Calculated properties

WMoO6 (space group Pmn21), atomically thin sheet, 3L
functional: r²SCAN+rVV10
energy of cleavage: 0.4 J m⁻²